PET-OMat-S (machine-learned potential) run on monoclinic InZnBa (space group C2/m) (remark: doubtful: it relaxed to a cell whose proportions differ from the given one's by over 8%) finished: enthalpy of formation = -0.34 eV atom⁻¹
HISS run on tetragonal Ga₂SiS(110) surface (space group I-42d), 11.7 Å thick (remark: doubtful: it includes the strain energy of another functional's geometry) finished: surface energy γ = 0.80 J m-2
DFT (PBEsol) run on Ni₃Fe₇, (100) slab, ~13 Å slab cut parallel to {110} of the cubic parent structure, with Co occupying the outermost Fe sites finished: average nearest-neighbor distance ⟨dNN⟩ = 2.413 Å, out-of-plane distance between the outermost atoms = 11.18 Å, distance from a substituted site to the nearest host atom in the film = 2.368 Å
optB88-vdW run on Pt3NiAl2 (space group C2/m), Ag substituting for Pt (next to 6 Al, 2 Ni and 4 Pt), 1 in 18 (remark: doubtful: it includes the strain energy of another functional's geometry) finished: ΔE_sub = 1.45 eV
evGW0@r2SCAN run on rhombohedral AlScY₂O₆ (space group R-3), substitutional Pb on the Sc site, 1 out of 4 finished: theoretical widest DOS gap near the Fermi level EF = 2.026 eV, theoretical energy separation between the highest filled and lowest empty states = 1.886 eV
rVV10 run on monoclinic Sn₃VSSe₇ (space group Cm) finished: total magnetic moment per atom = 0.06 μB per atom
TASK run on tetragonal Ir₈Hf(110) surface (space group I4/mmm), 11.6 Å thick finished: near-Fermi-level density of states (DOS, window half-width ≈ 0.2 eV) = 1.181 states/eV per atom
HSE06 hybrid DFT run on rhombohedral Al₃In₄As₄Sb₃ (space group R3m), neutral missing As atom (site 1 of 4), 42-atom cell, μi = μi(pure element) (remark: doubtful: it includes the strain energy of another functional's geometry) finished: ΔEf = 2.81 eV
DFT (PBEsol) run on cubic WVNb₂(110) surface (space group Fm-3m), 9.0 Å thick finished: work function φ = 4.67 eV
HLE17 run on CuAgB2S4 (space group I-4) finished: directionally averaged hole effective mass (harmonic mean) = 1.099 m₀
DFT (PBEsol) run on tetragonal CuSO₄ (space group P-42c), neutral missing Cu atom, 24-atom cell, μi = μi(pure element) finished: ΔEf = 1.35 eV
r2SCAN meta-GGA run on In5P2Sb3 (space group Imm2) finished: enthalpy of formation = -0.26 eV atom⁻¹
DFT (PBEsol) run on tetragonal Ir₉ZrSc₂ (space group P4/mmm), neutral missing Sc atom, 24-atom cell, μi = μi(pure element) finished: ΔEf = 5.04 eV
v2-sregTM run on HfZrAg2 (space group P4mm), (110) surface, 4.8 Å film finished: work function φ = 4.15 eV
r2SCAN+SOC run on tetragonal Rh₅Sc₂B₂Si (space group P4/mbm), substitutional Bi on the Si site, 1 out of 4 finished: ΔE_sub = 2.51 eV
r2SCAN meta-GGA run on trigonal Al₂Nb₃ZrC₂(11-20) surface (space group P3m1), 4.7 Å thick finished: surface energy γ = 2.46 J m-2